ZrTiO4 (zirconium titanate) in I-4m2, No. 119, titanium-site niobium (Nb_{Ti}), 1 in 5 by BLYP (remark: doubtful) => total magnetization of the cell 0.109 μ_B, largest single-site spin moment (m_max) 0.025 μ_B